Simulation summary

Q: What does RPBE give for Si diffusion along the Σ19 (331)[1-10] symmetric tilt grain boundary in fcc Al (remark: the same calculation in r2SCAN missed its lab check)?
A: The Si_Al–V_Al pair migration barrier along [11̄0] is 0.49 eV, the Si_Al–V_Al pair migration barrier along [116̄] is 0.85 eV, the Si interstitial/interstitialcy migration energy, [11̄0] direction is 0.22 eV and the Si interstitial/interstitialcy migration energy, [116̄] direction is 0.88 eV.